{"formula": "Ir2PdIn2Ga", "sg": "I4mm, #107", "xc": "AM05", "remark": "doubtful: it includes the strain energy of another functional's geometry", "enthalpy of mixing ΔH_mix from the P4/mmm end members Ir2PdGa3 and Ir2PdIn3 [meV per atom]": 30.42}